GeHf2N8Si2Sn (space group Pm, monoclinic) by DFT (PBE) -> E_mix (ref. GeSn3Si2N8 and GeHf3Si2N8, both Pm) -4.394 meV per atom